Simulation summary

CdSiSb2 (space group P-4m2, tetragonal) | r2SCAN+rVV10 | formation energy 0.12 eV atom⁻¹
Ba2BiAlO6 (space group R-3m, rhombohedral) | r2SCAN | calculated density 7.07 g/cc | cohesive energy (E_coh) 5.12 eV atom⁻¹
CsMn3AuTe4 (space group Ima2), temperature: 300 | Boltzmann equation in r2SCAN+rVV10 | mean relative spectral width of the phonon modes at 300 K from Boltzmann transport theory at the r²SCAN level 14.84 %
ScGeTaN4 (space group P4_1, tetragonal) | r2SCAN | cell volume per atom 11.6 Å³ per atom